Q: What does optB88-vdW//rev-vdW-DF2 give for conversion of surface-bound Ir(N,N′-dimethylacetamidinato)(CO)2 into Ir(CH3NC(CH3)NCH2)(CO)2* and an adsorbed H atom on a (111) iridium surface with a coadsorbed CH3 layer of 6.2 per nm² (1.61 nm² cell, Me-amd: N,N'-dimethylacetamidinate) (remark: the same calculation in rev-vdW-DF2 missed its lab check on clean surfaces' barriers)?
A: The activation barrier from the adsorbed reactant is 1.00 eV, the energy of the transition state relative to the gas-phase reactant is -0.80 eV and the energy of the transition state less that on the clean surface, both relative to the gas is 2.04 eV.

Task: estimate the HSE result for a Sn substitutional on Ga neighboring a C substitutional on As in zinc blende gallium arsenide (in its lowest form at each charge).
Answer: change in formation energy at a hydrostatic volume change of -1.5% (charge 0) -121 meV, change in formation energy at a hydrostatic volume change of +1.5% (charge 0) 116 meV, change in formation energy at -2% biaxial strain in the (001) plane in the most favourable orientation (charge 0) -188 meV, change in formation energy at +2% biaxial strain in the (001) plane in the most favourable orientation (charge 0) 176 meV, change in formation energy at -1% strain under uniaxial stress along [110] in the most favourable orientation (charge 0) -48 meV and change in formation energy at +1% strain under uniaxial stress along [110] in the most favourable orientation (charge 0) 41 meV

Task: estimate the r2SCAN on HSE06 geometries result for a missing O atom neighboring a C substitutional on O in monoclinic gallium oxide (charge -1, spin 1/2, on the O site with 3 Ga at a mean 1.91 Å and the O site with 4 Ga at a mean 2.01 Å, about Cs symmetry, nucleus: O with 3 Ga at 1.89 to 1.93 Å, 7.4 Å from the atom with the most spin) (remark: this charge is never the stable one; in a test radical the isotropic part was over 25% off the all-electron value).
Answer: isotropic ¹⁷O hyperfine coupling a -4.29 MHz and axial ¹⁷O hyperfine coupling b (A∥ = a + 2b) -0.78 MHz

Q: What does G0W0@ωB97X-D3(BJ)//ωB97X-D3(BJ) give for gaseous ScCl3(SMe2) (name: trichloro(dimethyl sulfide)scandium) (remark: not checked against measurements)?
A: The binding energy of occupied level 13 (counted from the highest, with levels of like energy grouped) is 23.8 eV, the binding energy of occupied level 14 (counted from the highest, with levels of like energy grouped) is 24.1 eV, the binding energy of occupied level 15 (counted from the highest, with levels of like energy grouped) is 26.5 eV and the binding energy of occupied level 16 (counted from the highest, with levels of like energy grouped) is 39.6 eV.

Task: estimate the HISS result for an H interstitial defect near the HfO2–GaN(0001) interface (0.1 Å into the GaN from interface 2, the N face, (000-1), of GaN against HfO2, bonded to 1 N at charge +1, bonded to 2 Hf at charge -1, Fermi level at the VBM of GaN, against H2 molecules) (remark: one site in one model; the H stays a proton, with its electrons on the stack's own atoms; not checked against measurements).
Answer: formation energy (charge 0) 1.12 eV

Q: What does PBEsol on HSE06 geometries give for a C substitutional on Al neighboring a C substitutional on Al in α-alumina (R-3c, no. 167) (charge +3, spin 1/2, about C1 symmetry, nucleus: Al with 6 O at 1.81 to 2.19 Å, 1.9 Å from the atom with the most spin)?
A: The quadrupole coupling eQVzz/h of ²⁷Al is -4.56 MHz and the net spin on the atom (in its Voronoi cell) is -0.003 electrons.

Task: estimate the r2SCAN+rVV10 result for an O atom (in a molecule with no bond to the surface; bonded to H and C; donating an H bond to O) of intact adsorbed 2,2,6,6-tetramethyl-3,5-heptanedione (enol) on α-cristobalite SiO2(101) slab terminated by 2.4 Me3SiO and 2.4 OH groups per nm² of surface (coverage 0.61 per nm²) (remark: one of several forms of this termination).
Answer: bond length O-H 1.02 Å, bond length O-C 1.32 Å, hydrogen-bond length from H to its acceptor (donated to O) 1.53 Å and height above the adsorbate-free surface's top heavy atom 0.0 Å

Q: What does r²SCAN give for a Ga atom (neighbours O at 1.86, 1.91 and 1.93 Å; nearest metal Zn at 3.02 Å; 1.8 Å from the defect) with the most spin in its sphere at an O vacancy holding one H (charge 0; as H on metal; the missing O was bonded to 1 Ga and 2 Zn; nearest metals Ga at 1.8 Å, Zn at 1.9 Å, Zn at 1.9 Å, Zn at 3.2 Å and Zn at 3.3 Å) in amorphous Ga-Zn-O with Ga:Zn = 1:5 (remark: not checked against measurements; a learned potential made the glass; it may ionize in a larger cell; this method's Ga and In couplings were 30 to 70% too small in two measured radicals; the isotropic part lacks core polarization; this form is never the stable one in HSE06)?
A: The isotropic ⁶⁹Ga hyperfine coupling is 3368 MHz, the principal ⁶⁹Ga hyperfine value (smallest in size) is 3300 MHz, the principal ⁶⁹Ga hyperfine value (middle in size) is 3302 MHz and the principal ⁶⁹Ga hyperfine value (largest in size) is 3501 MHz.

Q: What does r2SCAN+rVV10 give for one CO2 molecule in borosilicate glass with four B to 15 Si (modelled as Si30B8O72) (at one cell's bottleneck, in a ring of 7 Si, 3 B and 10 O atoms, centred 2.44 Å from the nearest atom of the undisturbed glass, closest contact C to O 2.69 Å, at the transition state) (remark: the glass is a bond-switching model)?
A: The harmonic wavenumber of the guest with the glass held still (highest mode) is 2410 cm-1, the harmonic wavenumber of the guest with the glass held still (2nd highest mode) is 1350 cm-1, the harmonic wavenumber of the guest with the glass held still (3rd highest mode) is 640 cm-1, the harmonic wavenumber of the guest with the glass held still (4th highest mode) is 630 cm-1, the harmonic wavenumber of the guest with the glass held still (5th highest mode) is 230 cm-1 and the harmonic wavenumber of the guest with the glass held still (6th highest mode) is 140 cm-1.

Task: estimate the LDA result for orthorhombic (oIII, Pca2_1) Hf0.5Zr0.5O2 with 1.56% of its oxygen sites left vacant without charge compensation ((111) film at -2% biaxial strain, one quasi-random Hf16Zr16O63 cell, uniform polarization reversal through the tetragonal structure) (remark: not checked against measurements).
Answer: switching barrier 51.6 meV per formula unit, energy of the reversed state relative to the start, with the dopants left in place 2.2 meV per formula unit and spontaneous polarization (half the charge switched along c) 61.7 μC/cm²

Task: estimate the HSE06 on r2SCAN geometries result for an O atom (of a hydroxyl; neighbours In at 2.08 Å (which has 5 O), In at 2.29 Å (6 O), In at 2.44 Å (6 O); H at 0.971 Å; 0.97 Å from the defect) at interstitial H (charge -1; as a hydroxyl; nearest metals In at 2.6 Å, In at 2.7 Å, In at 3.2 Å, In at 3.2 Å and In at 3.4 Å) in amorphous In-Zn-O with In:Zn = 1:1 (remark: such values missed their lab check; a learned potential made the glass; it may ionize in a larger cell; metals trap two of the electrons, and in HSE06 such forms are almost never as stable as charge +1).
Answer: quadrupole coupling C_Q of ¹⁷O -5.78 MHz and field-gradient asymmetry η 0.41

Q: What does r2SCAN with a full core hole give for an O atom (neighbours Ga at 1.84 Å (which has 4 O), Zn at 1.92 Å (4 O), Zn at 1.92 Å (4 O)) in amorphous Ga-Zn-O with Ga:Zn = 1:2 (defect-free, quenched sample 6, 1 eV broadening, energy scale calibrated to ZnO's measured peak) (remark: not checked against measurements; a learned potential made the glass)?
A: The peak cross-section of the O K-edge absorption (1st of 2 peaks) is 0.88 Mb and the peak cross-section of the O K-edge absorption (2nd of 2 peaks) is 0.90 Mb.

Q: What does harmonic transition-state theory on RPBE//rev-vdW-DF2 give for the decomposition of surface-bound CH3OH to surface-bound CH2OH and H on Ru(10-15) with 5.9 coadsorbed C2H5 per nm² (1.35 nm² cell) (remark: the layer rearranges into a higher form than its reference, and a lower one may exist; the layer rearranges into a lower form than its reference; the layer has a lower arrangement that the search missed; the barrier may be too high, as the path starts above the reactants' lowest state; the search may have missed a lower arrangement of the layer)?
A: The log10 of the backward rate constant in s⁻¹ (300 °C, per site at unit coverages) is 2.9.

Task: estimate the ωB97M-V/C-PCM//B3LYP-D4 result for F⁻ attack on the germanium model cluster Ge(OH)F2-GeH3 with Ge–Ge bond rupture in aqueous solution (3 further explicit waters, etchant at 1 mol/L, associative path) (remark: this method missed its lab check).
Answer: Gibbs energy of the reactant complex relative to the separated reactants (25 °C) 20.2 kJ/mol, Gibbs energy of the first transition state relative to the separated reactants (Ge-F forms and Ge-O forms, 25 °C) 79.7 kJ/mol, Gibbs energy of the first intermediate relative to the separated reactants (adduct, 25 °C) 13.3 kJ/mol, Gibbs energy of the second transition state relative to the separated reactants (Ge-Ge breaks, 25 °C) 121.5 kJ/mol, Gibbs energy of the second intermediate relative to the separated reactants (with the bond broken and a new group on the center, 25 °C) 98.6 kJ/mol and Gibbs energy of the third transition state relative to the separated reactants (2 H transfers, 25 °C) 103.4 kJ/mol

Q: What does HSE06 on r2SCAN geometries give for a Ga atom (bonded to 5 O; 2.38 Å from the defect) at interstitial H (charge +1; as a hydroxyl; nearest metals Ga at 2.4 Å, Zn at 2.6 Å, Ga at 2.7 Å, Ga at 3.3 Å and In at 3.4 Å) in amorphous In-Ga-Zn oxide (In:Ga:Zn = 1:2:1) (remark: such values missed their lab check; a learned potential made the glass)?
A: The quadrupole coupling C_Q of ⁷¹Ga is -12.2 MHz.

Task: estimate the r2SCAN+rVV10 result for a surface Al atom (bonded to F and 3 N; 1.7 Å below the adsorbate-free surface's top heavy atom) beside intact adsorbed NH3 on AlN(0001), with three F for every four top Al atoms (coverage 1.00 per nm²) (remark: the slab has an unscreened polarization field; a bond of the surface opens).
Answer: bond length Al-F 1.67 Å, shortest bond length Al-N 1.90 Å and longest bond length Al-N 1.92 Å

Task: estimate the PBEsol on HSE06 geometries result for a P substitutional on Ge neighboring a Hf substitutional on Ge in alpha-quartz germanium dioxide (charge 0, spin 1/2, about C1 symmetry, nucleus: Ge with 4 O at 1.73 to 1.75 Å, 3.2 Å from the atom with the most spin) (remark: this charge is never the stable one; the isotropic part lacks core polarization).
Answer: isotropic ⁷³Ge hyperfine coupling a -42.1 MHz and axial ⁷³Ge hyperfine coupling b (A∥ = a + 2b) -1.04 MHz

Q: What does DD-r2SCAN give for H in an interstitial position neighboring a Nb substitutional on Hf in monoclinic hafnium oxide (P21/c, no. 14) (net spin 0 μB at charge +2 and 1 μB at charge +1, in a metastable form at charge +1) (remark: the pair isn't bound at some charges; from an extrapolated curve; such barriers missed their lab check, and real ones can be far lower)?
A: The classical capture barrier from the configuration-coordinate curves (electron capture at charge +2) is 0.77 eV.

Q: What does r²SCAN give for an In atom (neighbours O at 2.03, 2.05, 2.07 and 2.07 Å; nearest metal Ga at 3.15 Å; 4.77 Å from the defect) at an O vacancy (charge +1; the missing O was bonded to 3 Ga; nearest metals Ga at 1.8 Å, Ga at 2.1 Å, Ga at 3.0 Å, Zn at 3.1 Å and Ga at 3.5 Å) in amorphous In-Ga-Zn-O (In:Ga:Zn = 1:4:1) (remark: not checked against measurements; a learned potential made the glass; this method's Ga and In couplings were 30 to 70% too small in two measured radicals; the isotropic part lacks core polarization; this form is never the stable one in HSE06)?
A: The isotropic ¹¹⁵In hyperfine coupling is 194 MHz, the principal ¹¹⁵In hyperfine value (smallest in size) is 190 MHz, the principal ¹¹⁵In hyperfine value (middle in size) is 191 MHz and the principal ¹¹⁵In hyperfine value (largest in size) is 200 MHz.

Task: estimate the r²SCAN result for Si on B's site at the perfect screw dislocation in BN (F-43m) (Burgers vector 1/2⟨110⟩, line along ⟨110⟩, lowest core structure found, one defect per 10.2 Å of line).
Answer: distance from Si to its nearest atom (at the core, charge +1) 1.64 Å, Löwdin charge of Si (at the core, charge +1) 1.63 e, distance of its best site from the core's centre (charge +1) 1.9 Å and excess Voronoi volume of its best site in the clean core (charge +1) 1.1 %

Q: What does r²SCAN give for Ta diffusion along the coincidence interface of Ru(0001) with Ta-terminated WC-type TaN(0001) (matched at 16:13 surface cells, rotated by 13.9°, TaN strained by 2.2% and 2.2%) (remark: this method missed its lab check; an idealized interface; metastable, as the host can rebuild around the defect)?
A: The migration barrier of the pair of substitutional Ta and a vacancy on Ru sites (along [2-1-10]) is 2.54 eV and the migration barrier of the pair of substitutional Ta and a vacancy on Ru sites (along [01-10]) is 2.54 eV.

Task: estimate the r2SCAN+rVV10//rev-vdW-DF2 result for adsorbed MoBr4 reacting with adsorbed Si to give adsorbed MoBr3 plus adsorbed SiBr on the hexagonal MoSi2(10-11) surface terminated by Si (remark: the same calculation in rev-vdW-DF2 missed its lab check; the surface itself rearranges; a much lower path may exist; further bonds break past the saddle).
Answer: activation barrier from the separately adsorbed reactants 1.80 eV

Q: What does TASK give for interstitial O near the interface of amorphous HfO2 on amorphous InGaZnO4 (5.5 Å into the amorphous HfO2 from interface 2, bonded to 2 Hf + 1 O at charge +2, bonded to 3 Hf at charge -2) (remark: one site in one model; a metastable level in HSE06; the glass itself may hold the carrier; not converged with the cell's size; its depth differs with its charge; the same calculation in HSE06 missed its lab check)?
A: The transition level above valence band of amorphous InGaZnO4 (-1/-2) is 0.93 eV.

Q: What does r2SCAN+rVV10 on r2SCAN geometries give for cleavage fracture along a (111) sheet of N_i defects in silicon (Fd-3m, no. 227) (1.95 N per nm² or 1 per 4 primitive cells of the plane, neutral cell, cut between atomic planes 2.36 Å apart) (remark: not checked against measurements; may depend on the slab's thickness; less certain, as the guest may lift the face's reconstruction)?
A: The change in the relaxed work of separation per N atom (its segregation energy from the crystal to the new surface, negative if it embrittles) is -2.14 eV and the relative change in the relaxed work of separation (from the pure crystal's) is -20.3 %.

Task: estimate the vdW-DF2 result for SiMe3Cl adsorbed on bare WC(0001), ending in W (coverage 1.14 per nm², reacted: split into SiC3H9 (on W) and Cl (on W), 1 Si-Cl bond opened) (remark: the same calculation in r2SCAN+rVV10 missed its lab check; other products may be lower).
Answer: reactive adsorption energy from the gas (negative if exothermic) -1.46 eV

Task: estimate the ωB97M-V//ωB97X-D3(BJ) result for gaseous CoCp(vtms) (name: (cyclopentadienyl)(vinyltrimethylsilane)cobalt) (remark: not checked against measurements; spin-contaminated).
Answer: vertical electron affinity 0.37 eV

Task: estimate the r2SCAN+rVV10 result for the reaction Nb-O + CH3OH → Nb-OCH3 + H-O of one molecule with one Nb-O bond in amorphous Nb2O5 (at one 2.15 Å bond picked as typical, with the attacked Nb bonded to 6 O, and the leaving O to 3 Nb at angles of 118° and 131° to the bond, before the molecule comes) (remark: a learned potential made the glass).
Answer: Bader charge of the attacked Nb 2.88 e and Bader charge of the leaving O -1.20 e

Task: estimate the r²SCAN result for cleavage along the (111) plane of aluminum arsenide (F-43m, no. 216) (cut between atomic planes 2.46 Å apart, with Al outermost on one side and As on the other) (remark: may depend on the slab's thickness; on a k-mesh that may miss the band edges).
Answer: calculated band gap (rigidly separated, far apart) 0.00 eV

Task: estimate the GGA-PBEsol result for the band of the antisymmetric C-H stretch of CH3 bonded to two Rh (one mode per cell) at the reacting site after the step AlMe3 → AlMe2* + Me* on bare Rh(111) (1.0 nm² cell) (remark: not checked against measurements; the product may have lower forms).
Answer: infrared intensity (per cell, field normal to the surface) 0.1 km/mol

Task: estimate the RPBE on rescaled PBEsol geometries result for an unsupported (0001) film with a thickness of 3.96 nm, made of cobalt (P63/mmc, no. 194) (20 atomic layers) (remark: this method missed its lab check on elements' work functions).
Answer: work function 4.74 eV

Q: What does r2SCAN ΔSCF give for H in an interstitial position neighboring Be on a lattice site in carbon (Fd-3m, no. 227) (charge -1, atom: C with 1 H at 1.12 Å, 3 C at 1.52 to 1.53 Å and 1 Be at 1.87 Å, 1.1 Å from the defect) (remark: such values missed their lab check; one k-point can split like atoms by about 0.3 eV)?
A: The initial-state part of the C 1s shift (relative to the perfect crystal) is -1.31 eV and the final-state (screening) part of the C 1s shift (relative to the perfect crystal) is -0.03 eV.

Task: estimate the ωB97M-V with measured sublimation enthalpies and rev-vdW-DF2's formation energy of the solid result for the reaction TiI4(g) + 4 SiH3CH3(g) → TiSi2(s) + 2 SiI2(g) + 4 H2(g) + 4 CH4(g) (remark: this method missed its lab check).
Answer: reaction enthalpy at 298 K 0.66 eV